We ran DFT-r2SCAN on the (100) surface of TaMo3B2C2 (Amm2) (ending in TaMoBC over Mo2BC and, on the other side, ending in Mo2BC over TaMoBC) and found that its mean surface energy is 3.39 J/m² and its mean tensile surface stress averaged over directions is 1.7 N/m.